Calculated properties

| Crystal | Space group | System | Method | Calculated smallest valence-to-conduction band gap at the same k-point [eV] |
|---|---|---|---|---|
| GaVS4 (gallium vanadium sulfide) | Cmcm | +1.6% biaxial strain in the (001) plane | HSE06 | 1.443 |